Relaxed structures from a DFT study of a Si vacancy near the interface of ZrO2/SiO2 on Si(001)

They can include metastable forms and reference structures, such as a clean host or a free molecule. Learned potentials proposed many of the starting structures, and made any amorphous part.

A periodic cell (H4O130Si121Zr33, charge -3, net moment 1 μB), relaxed in r2SCAN:
288
Lattice="10.8885 0 0 0 10.8885 0 1.0815 -0.3679 38.1182" pbc="T T T"
O 2.948 8.33 0.003
O 2.82 2.781 0.155
O 8.277 8.158 0.21
Si 3.997 3.908 0.332
Si 9.421 9.315 0.319
Si 1.953 7.105 0.446
Si 1.563 1.783 0.467
Si 7.156 7.027 0.547
Si 4.051 9.446 0.497
Si 7.464 1.848 0.636
Si 9.132 3.631 0.677
Si 0.182 8.19 1.62
Si 2.789 0.12 1.7
Si 5.626 2.838 1.718
Si 8.439 0.062 1.769
Si 2.989 5.514 1.775
Si 5.587 8.242 1.803
Si 0.069 2.811 1.9
Si 8.249 5.441 1.863
Si 4.223 1.468 3.077
Si 1.516 4.208 3.132
Si 9.705 6.848 3.092
Si 1.495 9.569 3.063
Si 6.986 9.624 3.112
Si 9.75 1.337 3.243
Si 6.87 4.162 3.239
Si 4.303 6.846 3.2
Si 5.586 0.084 4.447
Si 0.219 -0.012 4.547
Si 8.309 2.751 4.495
Si 2.893 2.852 4.5
Si 0.162 5.532 4.501
Si 2.875 8.228 4.465
Si 8.3 8.205 4.484
Si 5.591 5.521 4.641
Si 1.568 1.419 5.84
Si 6.935 1.427 5.849
Si 9.674 4.138 5.844
Si 9.687 9.541 5.846
Si 4.272 9.585 5.831
Si 1.527 6.86 5.851
Si 4.171 4.241 5.992
Si 6.912 6.917 5.98
Si 2.907 0.037 7.194
Si 8.323 0.032 7.16
Si 5.588 2.8 7.215
Si 11.065 2.759 7.181
Si 8.324 5.498 7.24
Si 11.07 8.206 7.195
Si 2.889 5.718 7.405
Si 5.428 8.207 7.389
Si 9.728 1.34 8.513
Si 1.554 4.131 8.515
Si 1.767 9.329 8.508
Si 7.007 9.548 8.525
Si 4.31 1.367 8.567
Si 6.887 4.194 8.599
Si 9.758 6.81 8.581
Si 3.64 7.463 9.225
Si 11.158 10.757 9.787
Si 5.696 -0.006 9.92
Si 8.326 2.72 9.884
Si 2.96 2.784 9.867
Si 11.122 5.429 9.939
Si 5.443 5.641 9.931
Si 8.36 8.162 9.905
Si 1.835 6.784 11.031
Si 4.385 9.264 11.005
Si 1.611 1.291 11.061
Si 9.722 4.034 11.22
Si 7.062 1.315 11.307
Si 4.362 4.075 11.313
Si 7.015 6.758 11.263
Si 9.783 9.479 11.255
Si 3.029 -0.111 12.279
Si 11.117 2.577 12.434
Si 0.371 8.077 12.462
Si 8.38 5.396 12.597
Si 2.983 5.46 12.619
Si 5.731 8.159 12.639
Si 8.395 -0.097 12.694
Si 5.711 2.665 12.674
Si 1.571 3.97 13.729
Si 1.719 9.526 13.728
Si 4.295 1.183 13.845
Si 9.831 1.27 13.939
Si 9.829 6.767 13.88
Si 4.303 6.869 14.048
Si 7.04 4.057 14.054
Si 7.062 9.438 14.169
Si 2.672 2.414 15.043
Si 10.975 5.12 15.068
Si 0.604 0.105 15.156
Si 8.768 2.916 15.2
Si 3.334 8.717 15.226
Si 5.141 10.35 15.231
Si 5.907 5.732 15.319
Si 8.325 7.793 15.432
O 1.615 1.305 15.629
O 9.868 4.045 15.708
O 7.151 6.702 15.761
H 0.875 5.746 16.156
O 3.142 3.194 16.408
O 8.239 2.133 16.547
H 5.371 -0.049 16.625
O 11.253 10.181 16.578
O 2.559 8.618 16.718
O 5.18 5.406 16.756
O 8.993 8.023 16.941
Si 1.343 9.314 17.555
Si 2.66 3.29 17.948
O 6.56 3.549 17.914
Si 7.922 2.681 18.029
O 10.108 5.851 18.017
O 1.138 3.904 18.083
Si 5.368 4.617 18.138
Si 9.854 7.445 18.19
O 11.289 8.189 18.25
O 9.294 3.412 18.543
O 2.728 1.832 18.62
O 3.886 4.138 18.627
Si 10.578 4.431 18.656
O 1.998 10.208 18.744
O 7.475 1.487 19.003
O 5.952 5.525 19.353
Si 2.123 0.701 19.589
O 9.052 7.677 19.621
O 0.629 1.226 19.979
O 6.693 10.043 19.984
O 10.802 4.685 20.236
Si 7.588 0.498 20.26
O 9.185 0.198 20.404
O 2.981 0.532 20.942
Si 6.406 5.15 20.862
Si 10.408 0.98 21.1
O 7.865 4.527 21.134
Si 9.25 7.954 21.212
Zr 6.005 8.771 21.325
O 5.335 4.103 21.523
O 10.452 8.897 21.538
O 6.376 6.619 21.571
O 7.18 1.135 21.678
O 3.322 5.689 21.821
O 10.031 2.369 21.914
Zr 9.79 4.433 21.857
O 4.147 8.187 21.97
O 7.906 8.549 22.022
O 9.376 6.568 22.105
O 2.88 3.11 22.234
Si 3.96 4.289 22.322
O 1.559 7.587 22.258
O 10.973 0.215 22.418
Si 3.04 7.123 22.485
O 5.433 10.229 22.61
Zr 3.193 1.039 22.894
O 11.325 4.772 23.219
Zr 0.696 9.178 23.169
Zr 7.619 6.607 23.374
O 2.571 9.902 23.353
O 5.039 1.946 23.522
Zr 6.658 0.815 23.577
O 1.541 1.769 23.805
Zr 10.418 1.499 24.048
O 3.941 4.472 23.995
O 8.879 4.863 24.008
O 6.489 5.004 23.951
O 8.423 2.006 24.071
O 5.911 7.601 24.11
O 3.365 7.152 24.15
Zr 4.45 9.176 24.18
Zr 1.88 3.744 24.283
Zr 10.456 5.99 24.823
O 8.734 7.457 24.848
O 11.47 7.815 24.766
O 10.62 10.571 24.856
O 6.218 10.134 24.969
O 3.72 0.352 25.063
Zr 7.53 3.607 25.146
Zr 5.057 5.943 25.115
O 10.957 3.077 25.365
O 6.582 1.685 25.604
Zr 4.489 2.294 25.616
O 1.397 5.469 25.581
O 2.653 3.033 26.097
O 5.622 4.058 26.122
Zr 2.142 7.324 26.137
O 3.715 8.789 26.105
O 6.689 6.334 26.465
O 8.547 9.804 26.616
O 9.786 6.028 26.711
O 3.772 6.053 26.666
Zr 6.722 -0.169 26.848
Zr 8.29 7.638 26.857
Zr 10.482 10.394 26.92
O 1.434 0.791 26.996
O 1.288 9.143 26.995
Zr 3.045 10.534 26.963
O 8.008 3.781 27.053
O 9.893 1.457 27.175
Zr 0.912 2.747 27.274
O 4.708 0.899 27.422
O 6.443 8.879 27.704
Zr 6.488 4.942 28.028
O 9.987 8.035 28.087
O 1.858 6.878 28.199
O 7.242 1.164 28.33
O 10.368 3.958 28.356
Zr 8.873 2.505 28.549
O 2.195 3.824 28.503
O 4.865 3.748 28.659
Zr 3.361 5.496 28.665
O 8.033 6.235 28.68
Zr 9.964 5.922 28.864
O 5.21 6.442 29.018
O 2.819 9.704 28.971
Zr 0.86 8.567 29.12
O 10.61 10.371 29.055
Zr 5.556 1.904 29.326
O 0.857 1.913 29.54
Zr 5.757 8.386 29.547
O 7.276 3.498 29.563
O 5.375 10.555 29.849
O 3.672 1.542 30.026
O 11.016 7.04 30.274
Zr 2.311 3.014 30.386
O 9.22 1.892 30.472
O 2.849 5.177 30.566
O 7.378 8.284 30.559
Zr 3.539 10.391 30.678
Zr 10.868 0.528 30.774
O 9.529 4.69 30.943
O 4.398 8.528 31.093
O 1.012 9.429 31.053
O 5.819 2.529 31.426
Zr 7.893 3.284 31.574
O 1.928 0.941 31.809
O 1.028 3.732 31.888
Si 7.689 8.465 32.132
Si 10.552 4.559 32.175
O 3.501 3.437 32.254
O 7.045 4.986 32.267
Zr 11.159 7.961 32.337
O 9.156 7.922 32.4
O 9.851 0.097 32.486
O 2.395 7.272 32.472
O 7.42 10.004 32.538
Si 4.82 2.646 32.71
Zr 2.503 5.234 32.678
O 7.802 1.755 32.838
O 11.204 5.891 32.806
O 3.164 9.9 32.916
O 6.499 7.635 32.954
Si 8.383 0.288 33.142
O 4.239 1.174 33.103
Si 2.723 0.544 33.193
O 4.719 5.994 33.185
Zr 4.057 8.029 33.185
O 9.749 3.665 33.303
Si 6.365 5.987 33.303
O 5.421 3.362 34.051
O 11.164 8.782 34.152
O 1.894 0.846 34.513
O 2.403 5.268 34.645
O 7.178 5.88 34.712
O 8.242 0.123 34.767
Si 9.964 3.501 34.959
O 3.388 7.673 35.041
O 11.487 2.942 35.298
O 9.224 7.522 35.447
O 3.461 2.595 35.528
O 8.764 2.567 35.468
O 9.617 4.972 35.52
Si 5.089 2.851 35.587
Si 10.717 8.199 35.589
O 6.175 1.621 35.722
Si 1.933 2.005 35.662
Si 8.459 6.114 35.703
Si 2.409 6.516 35.678
Si 7.789 1.3 35.785
O 11.787 7.039 35.937
O 5.411 3.852 36.831
O 10.77 9.273 36.829
O 1.847 1.304 37.115
O 2.832 5.954 37.137
O 7.82 6.054 37.19
O 8.125 0.848 37.284
H 5.774 9.641 37.392
H 10.675 3.674 37.451

A periodic cell (H4O130Si121Zr33, charge +2), relaxed in HSE06:
288
Lattice="10.8885 0 0 0 10.8885 0 1.0815 -0.3679 38.1182" pbc="T T T"
O 3.02 8.292 0.01
O 2.87 2.731 0.237
Si 4.049 3.852 0.297
O 8.329 8.134 0.294
Si 9.479 9.276 0.278
Si 1.603 1.736 0.437
Si 2.019 7.061 0.373
Si 7.222 6.976 0.517
Si 4.114 9.417 0.451
Si 7.527 1.808 0.577
Si 9.194 3.59 0.643
Si 0.259 8.154 1.559
Si 8.505 0.034 1.726
Si 2.835 0.073 1.662
Si 5.694 2.788 1.679
Si 3.04 5.47 1.722
Si 8.327 5.393 1.842
Si 5.644 8.201 1.754
Si 0.113 2.769 1.883
Si 4.281 1.406 3.019
Si 9.824 6.8 3.031
Si 1.53 9.54 3.02
Si 7.047 9.58 3.044
Si 1.582 4.171 3.087
Si 4.349 6.811 3.129
Si 9.792 1.303 3.216
Si 6.938 4.107 3.186
Si 5.666 0.039 4.391
Si 2.93 2.775 4.426
Si 2.915 8.184 4.384
Si 8.427 8.196 4.367
Si 0.264 -0.041 4.515
Si 8.364 2.715 4.462
Si 0.255 5.483 4.488
Si 5.637 5.474 4.539
Si 1.608 1.388 5.813
Si 6.989 1.37 5.802
Si 9.748 4.096 5.801
Si 7.087 6.802 5.794
Si 1.61 6.88 5.846
Si 9.738 9.509 5.812
Si 4.24 9.571 5.756
Si 4.278 4.131 5.877
Si 5.849 8.39 6.964
Si 8.368 0.007 7.121
Si 2.946 0.034 7.189
Si 0.222 2.739 7.156
Si 5.635 2.716 7.162
Si 8.407 5.449 7.192
Si 2.909 5.488 7.231
Si 11.076 8.161 7.183
Si 9.717 1.364 8.495
Si 6.977 4.093 8.492
Si 1.579 9.507 8.492
Si 4.307 1.382 8.554
Si 1.561 4.119 8.559
Si 9.745 6.803 8.566
Si 7.043 9.566 8.575
Si 5.668 0.025 9.902
Si 11.045 -0.043 9.863
Si 8.326 2.697 9.897
Si 2.935 2.76 9.876
Si 5.622 5.393 9.901
Si 11.068 5.425 9.926
Si 2.919 8.132 9.861
Si 8.365 8.152 9.909
Si 1.539 1.354 11.102
Si 9.661 4.063 11.234
Si 1.583 6.78 11.235
Si 6.934 6.817 11.222
Si 4.361 9.463 11.185
Si 7.01 1.342 11.322
Si 4.275 4.09 11.306
Si 9.693 9.521 11.294
Si 2.931 0.024 12.401
Si 11.042 2.63 12.476
Si 8.286 5.421 12.595
Si 11.097 8.157 12.597
Si 8.313 -0.061 12.731
Si 5.661 2.706 12.69
Si 2.949 5.502 12.654
Si 5.662 8.158 12.678
Si 1.508 4.026 13.744
Si 1.65 9.574 13.773
Si 4.243 1.271 13.926
Si 9.691 6.798 13.926
Si 9.76 1.3 13.962
Si 6.974 4.097 14.068
Si 4.236 6.903 14.094
Si 6.99 9.461 14.191
Si 2.6 2.499 15.1
Si 10.896 5.167 15.085
Si 0.535 0.156 15.196
Si 8.694 2.935 15.236
Si 3.263 8.762 15.261
Si 5.08 10.387 15.257
Si 5.829 5.747 15.372
Si 8.237 7.829 15.506
O 1.536 1.373 15.592
O 9.805 4.067 15.656
O 7.056 6.743 15.751
H 0.775 5.825 16.16
O 3.033 3.296 16.432
H 5.359 -0.042 16.645
O 8.153 2.168 16.555
O 11.197 10.221 16.58
O 2.483 8.65 16.711
O 5.104 5.414 16.774
O 8.913 8.072 16.971
Si 1.28 9.356 17.585
O 6.471 3.555 17.89
Si 2.567 3.371 17.996
O 10.032 5.913 18.016
Si 7.848 2.719 18.064
O 1.056 3.995 18.086
Si 5.308 4.638 18.184
Si 9.783 7.496 18.248
O 11.221 8.234 18.238
O 9.219 3.483 18.492
O 2.625 1.89 18.596
O 3.816 4.189 18.649
Si 10.493 4.498 18.693
O 1.961 10.265 18.717
O 7.437 1.529 19.038
O 5.934 5.55 19.352
Si 2.047 0.756 19.583
O 9.013 7.757 19.662
O 11.433 1.238 19.957
O 6.628 10.11 20.042
Si 7.512 0.566 20.332
O 10.707 4.73 20.256
O 9.104 0.267 20.5
O 2.934 0.59 20.908
Si 6.377 5.203 20.883
Si 10.369 1.025 21.135
O 7.823 4.55 21.132
Si 9.197 8.007 21.271
Zr 5.968 8.83 21.387
O 5.284 4.17 21.515
O 6.363 6.676 21.567
O 10.387 8.951 21.621
O 7.06 1.226 21.721
O 3.257 5.768 21.762
O 10.021 2.419 21.945
Zr 9.713 4.473 21.899
O 4.129 8.242 21.948
O 9.314 6.6 22.115
O 7.858 8.595 22.074
O 2.863 3.159 22.238
Si 3.898 4.379 22.287
O 1.544 7.685 22.253
O 11.01 0.279 22.422
Si 3.016 7.193 22.471
O 5.364 10.302 22.67
Zr 3.147 1.041 22.841
O 11.281 4.806 23.226
Zr 0.684 9.228 23.202
Zr 7.578 6.658 23.409
O 2.574 9.97 23.362
Zr 6.578 0.874 23.628
O 4.88 1.953 23.683
O 1.597 1.822 23.804
O 3.857 4.605 23.937
O 6.469 5.043 23.938
O 8.854 4.89 24.008
Zr 10.428 1.549 24.055
O 8.409 2.016 24.096
O 3.347 7.222 24.136
O 5.88 7.639 24.128
Zr 1.85 3.836 24.249
Zr 4.426 9.222 24.242
Zr 10.423 6.036 24.829
O 11.458 7.844 24.772
O 8.724 7.458 24.871
O 10.641 10.634 24.851
O 6.228 10.174 24.992
Zr 7.509 3.639 25.143
Zr 5.031 5.951 25.1
O 3.707 0.324 25.186
O 11.003 3.083 25.352
O 6.577 1.702 25.631
O 1.377 5.491 25.551
Zr 4.537 2.211 25.829
O 2.71 3.028 25.989
O 5.589 4.03 26.053
Zr 2.135 7.322 26.134
O 3.706 8.772 26.141
O 6.7 6.287 26.45
O 3.752 6.04 26.636
O 8.604 9.778 26.631
O 9.783 6.013 26.706
Zr 6.81 -0.226 26.873
Zr 8.304 7.597 26.884
Zr 10.522 10.435 26.915
O 1.475 0.797 27.009
O 7.99 3.761 27.042
O 1.283 9.139 27.009
Zr 3.028 10.476 27.035
O 9.938 1.477 27.168
Zr 0.939 2.74 27.256
O 4.712 0.902 27.465
O 6.504 8.839 27.702
Zr 6.503 4.926 28.018
O 9.982 7.953 28.135
O 1.885 6.872 28.188
O 7.265 1.149 28.309
O 10.393 3.937 28.334
Zr 8.891 2.501 28.541
O 2.257 3.768 28.455
O 4.919 3.674 28.597
Zr 3.359 5.48 28.634
O 8.034 6.192 28.674
Zr 9.966 5.889 28.873
O 5.207 6.402 28.987
O 2.8 9.685 29.015
O 10.628 10.346 29.02
Zr 0.838 8.531 29.123
Zr 5.607 1.888 29.347
O 0.893 1.889 29.543
Zr 5.795 8.334 29.544
O 7.302 3.468 29.565
O 5.405 10.49 29.803
O 3.735 1.514 30.05
O 11.044 6.976 30.27
O 9.238 1.858 30.439
Zr 2.35 2.97 30.359
O 2.873 5.116 30.524
O 7.396 8.234 30.562
Zr 10.888 0.494 30.749
Zr 3.61 10.362 30.671
O 9.559 4.63 30.953
O 0.942 9.377 31.043
O 4.451 8.491 31.081
O 5.864 2.488 31.428
Zr 7.928 3.248 31.564
O 1.957 0.878 31.79
O 1.084 3.696 31.864
Si 7.723 8.435 32.127
O 3.542 3.414 32.229
Si 10.603 4.504 32.163
O 7.097 4.935 32.294
Zr 11.172 7.896 32.306
O 2.438 7.228 32.443
O 9.188 7.89 32.401
O 9.892 0.094 32.465
O 7.465 9.977 32.519
Zr 2.538 5.2 32.63
Si 4.844 2.609 32.69
O 7.849 1.736 32.843
O 11.251 5.839 32.786
O 3.22 9.86 32.886
O 6.542 7.603 32.959
Si 8.427 0.263 33.112
O 4.256 1.149 33.102
Zr 4.092 7.981 33.142
Si 2.753 0.494 33.168
O 4.766 5.966 33.174
O 9.83 3.608 33.311
Si 6.409 5.958 33.298
O 5.44 3.312 34.045
O 11.213 8.708 34.137
O 1.941 0.796 34.506
O 2.435 5.232 34.608
O 8.292 0.082 34.745
O 7.219 5.853 34.721
Si 10.025 3.448 34.947
O 3.438 7.643 35.021
O 11.539 2.89 35.341
O 8.839 2.515 35.496
O 9.662 4.91 35.534
O 9.287 7.464 35.488
Si 1.98 1.947 35.643
O 3.511 2.526 35.58
Si 5.133 2.788 35.559
Si 2.466 6.481 35.62
Si 10.781 8.138 35.562
Si 7.845 1.257 35.746
O 6.235 1.584 35.731
Si 8.513 6.058 35.678
O 11.86 7.011 35.98
O 5.453 3.782 36.832
O 10.812 9.225 36.819
O 1.894 1.247 37.12
O 2.909 5.91 37.096
O 7.892 5.997 37.194
O 8.166 0.795 37.267
H 5.84 9.634 37.368
H 10.778 3.674 37.452

A periodic cell (H4O130Si121Zr33, charge +1, net moment 1 μB), relaxed in HSE06:
288
Lattice="10.8885 0 0 0 10.8885 0 1.0815 -0.3679 38.1182" pbc="T T T"
O 3.029 8.301 0.006
O 2.877 2.737 0.213
Si 4.052 3.863 0.306
O 8.338 8.133 0.274
Si 9.484 9.281 0.293
Si 1.614 1.74 0.449
Si 2.027 7.074 0.391
Si 7.229 6.982 0.534
Si 4.123 9.42 0.473
Si 7.528 1.816 0.598
Si 9.196 3.596 0.662
Si 0.267 8.161 1.574
Si 8.502 0.034 1.738
Si 2.846 0.082 1.681
Si 5.693 2.804 1.687
Si 3.046 5.479 1.736
Si 5.65 8.202 1.775
Si 0.123 2.775 1.89
Si 8.335 5.403 1.861
Si 4.291 1.426 3.035
Si 1.545 9.54 3.039
Si 1.585 4.179 3.101
Si 9.831 6.814 3.051
Si 7.051 9.585 3.064
Si 9.797 1.306 3.22
Si 6.935 4.121 3.201
Si 4.354 6.812 3.155
Si 5.65 0.04 4.4
Si 2.942 2.795 4.448
Si 2.933 8.196 4.422
Si 8.419 8.184 4.388
Si 0.268 -0.039 4.522
Si 8.364 2.719 4.464
Si 0.268 5.498 4.505
Si 5.649 5.487 4.575
Si 1.616 1.389 5.814
Si 6.993 1.368 5.797
Si 9.749 4.102 5.799
Si 7.067 6.854 5.827
Si 9.737 9.511 5.812
Si 4.301 9.555 5.781
Si 4.269 4.159 5.914
Si 1.635 6.867 5.877
Si 8.371 0.008 7.128
Si 5.71 8.248 7.137
Si 2.959 0.019 7.17
Si 0.223 2.739 7.151
Si 5.631 2.711 7.155
Si 8.396 5.458 7.175
Si 11.073 8.155 7.176
Si 2.95 5.533 7.344
Si 4.307 1.37 8.549
Si 9.721 1.365 8.478
Si 1.553 4.11 8.548
Si 6.976 4.091 8.475
Si 1.584 9.498 8.475
Si 7.041 9.56 8.522
Si 9.738 6.798 8.562
Si 11.045 -0.053 9.848
Si 2.927 8.078 9.812
Si 5.679 0.003 9.88
Si 2.926 2.747 9.865
Si 8.321 2.69 9.885
Si 5.592 5.388 9.869
Si 11.059 5.412 9.918
Si 8.35 8.162 9.886
Si 1.536 1.339 11.092
Si 4.355 9.44 11.147
Si 9.652 4.055 11.225
Si 1.576 6.77 11.22
Si 6.921 6.811 11.189
Si 7.002 1.331 11.306
Si 4.268 4.078 11.291
Si 9.688 9.51 11.277
Si 2.931 -0.001 12.376
Si 11.037 2.619 12.462
Si 8.27 5.417 12.571
Si 2.942 5.49 12.639
Si 11.092 8.147 12.581
Si 8.31 -0.069 12.714
Si 5.654 2.695 12.673
Si 5.654 8.147 12.654
Si 1.502 4.015 13.732
Si 1.645 9.563 13.761
Si 4.237 1.255 13.905
Si 9.68 6.788 13.906
Si 9.755 1.291 13.951
Si 6.967 4.09 14.051
Si 4.232 6.892 14.079
Si 6.984 9.45 14.169
Si 2.597 2.485 15.082
Si 10.884 5.158 15.063
Si 0.534 0.15 15.18
Si 8.689 2.931 15.217
Si 3.261 8.752 15.246
Si 5.076 10.375 15.238
Si 5.828 5.74 15.355
Si 8.23 7.819 15.488
O 1.534 1.363 15.595
O 9.797 4.062 15.656
O 7.052 6.734 15.757
H 0.758 5.819 16.143
O 3.036 3.278 16.423
O 8.149 2.17 16.549
H 5.353 -0.058 16.629
O 11.195 10.218 16.574
O 2.486 8.647 16.708
O 5.108 5.4 16.766
O 8.908 8.064 16.963
Si 1.28 9.351 17.568
O 6.471 3.547 17.913
Si 2.569 3.363 17.979
O 10.031 5.911 18.024
Si 7.852 2.714 18.053
O 1.059 3.988 18.084
Si 5.306 4.634 18.174
Si 9.781 7.497 18.233
O 11.22 8.233 18.234
O 9.222 3.476 18.497
O 2.624 1.887 18.598
O 3.814 4.181 18.643
Si 10.496 4.492 18.682
O 1.954 10.257 18.716
O 7.454 1.519 19.033
O 5.924 5.549 19.351
Si 2.042 0.749 19.573
O 9.018 7.759 19.658
O 11.43 1.234 19.957
O 6.628 10.11 20.047
Si 7.514 0.567 20.33
O 10.709 4.719 20.252
O 9.102 0.259 20.52
O 2.926 0.587 20.906
Si 6.373 5.2 20.875
Si 10.371 1.023 21.138
O 7.821 4.552 21.135
Si 9.199 8.004 21.265
Zr 5.969 8.825 21.382
O 5.283 4.168 21.518
O 6.359 6.672 21.567
O 10.384 8.949 21.633
O 7.055 1.232 21.718
O 3.257 5.769 21.765
Zr 9.716 4.472 21.888
O 10.022 2.416 21.951
O 4.129 8.243 21.954
O 9.316 6.597 22.113
O 7.857 8.588 22.07
O 2.86 3.16 22.239
Si 3.898 4.379 22.288
O 1.544 7.685 22.258
O 11.019 0.279 22.425
Si 3.017 7.193 22.474
O 5.37 10.297 22.669
Zr 3.142 1.041 22.832
O 11.28 4.804 23.227
Zr 0.685 9.229 23.205
Zr 7.579 6.653 23.403
O 2.577 9.97 23.365
Zr 6.577 0.875 23.622
O 4.877 1.949 23.68
O 1.599 1.822 23.807
O 3.857 4.604 23.939
O 6.469 5.041 23.94
O 8.854 4.89 24.011
Zr 10.43 1.551 24.056
O 8.41 2.014 24.097
O 3.348 7.221 24.14
O 5.882 7.637 24.129
Zr 4.429 9.222 24.241
Zr 1.85 3.836 24.251
Zr 10.423 6.036 24.828
O 11.458 7.846 24.776
O 8.722 7.457 24.869
O 10.642 10.635 24.855
O 6.23 10.175 24.992
Zr 7.51 3.639 25.144
Zr 5.033 5.95 25.102
O 3.71 0.322 25.191
O 11.005 3.081 25.355
O 6.576 1.703 25.628
O 1.378 5.492 25.55
Zr 4.536 2.208 25.827
O 2.711 3.029 25.991
O 5.59 4.03 26.055
Zr 2.137 7.323 26.138
O 3.708 8.771 26.142
O 6.7 6.29 26.452
O 3.753 6.04 26.637
O 8.606 9.78 26.632
O 9.785 6.017 26.706
Zr 6.812 -0.222 26.873
Zr 8.307 7.598 26.884
Zr 10.524 10.436 26.92
O 1.478 0.797 27.011
O 7.992 3.765 27.042
O 1.287 9.141 27.012
Zr 3.031 10.475 27.039
O 9.941 1.478 27.173
Zr 0.943 2.741 27.262
O 4.715 0.904 27.466
O 6.503 8.847 27.704
Zr 6.507 4.929 28.021
O 9.985 7.957 28.135
O 1.89 6.876 28.19
O 7.267 1.155 28.308
O 10.396 3.941 28.333
Zr 8.895 2.505 28.546
O 2.26 3.771 28.456
O 4.923 3.682 28.602
Zr 3.364 5.483 28.64
O 8.037 6.197 28.674
Zr 9.97 5.893 28.879
O 5.212 6.408 28.988
O 2.805 9.69 29.021
O 10.631 10.349 29.023
Zr 0.841 8.534 29.129
Zr 5.61 1.892 29.354
O 0.896 1.894 29.542
Zr 5.795 8.341 29.549
O 7.308 3.475 29.566
O 5.411 10.503 29.809
O 3.736 1.521 30.048
O 11.049 6.978 30.267
O 9.244 1.863 30.438
Zr 2.352 2.977 30.365
O 2.876 5.12 30.525
O 7.397 8.241 30.564
Zr 3.615 10.37 30.679
Zr 10.892 0.498 30.755
O 9.566 4.638 30.95
O 0.941 9.381 31.046
O 4.453 8.501 31.08
O 5.865 2.5 31.427
Zr 7.932 3.258 31.572
O 1.959 0.884 31.789
O 1.085 3.702 31.865
Si 7.728 8.439 32.13
O 3.544 3.419 32.23
Si 10.605 4.511 32.165
O 7.1 4.945 32.294
Zr 11.179 7.904 32.323
O 2.443 7.232 32.443
O 9.193 7.893 32.393
O 9.894 0.103 32.466
O 7.473 9.981 32.52
Zr 2.542 5.205 32.644
Si 4.847 2.615 32.695
O 7.848 1.738 32.831
O 11.256 5.845 32.786
O 3.218 9.865 32.884
O 6.547 7.609 32.961
Si 8.429 0.27 33.12
O 4.26 1.149 33.086
Si 2.754 0.5 33.172
O 4.771 5.973 33.175
Zr 4.094 7.986 33.155
O 9.827 3.616 33.307
Si 6.415 5.964 33.306
O 5.443 3.317 34.046
O 11.208 8.719 34.141
O 1.943 0.802 34.505
O 2.445 5.243 34.611
O 8.29 0.093 34.747
O 7.223 5.859 34.725
Si 10.026 3.456 34.951
O 3.437 7.651 35.018
O 11.541 2.895 35.329
O 8.834 2.523 35.481
O 9.665 4.92 35.526
O 9.286 7.472 35.479
O 3.512 2.535 35.561
Si 5.134 2.798 35.569
Si 2.468 6.489 35.635
Si 10.777 8.148 35.574
O 6.235 1.59 35.726
Si 1.983 1.952 35.652
Si 8.515 6.066 35.692
Si 7.846 1.266 35.76
O 11.857 7.012 35.962
O 5.452 3.796 36.83
O 10.82 9.229 36.824
O 1.903 1.252 37.121
O 2.911 5.927 37.102
O 7.897 6.002 37.2
O 8.174 0.812 37.272
H 5.852 9.636 37.389
H 10.76 3.67 37.459
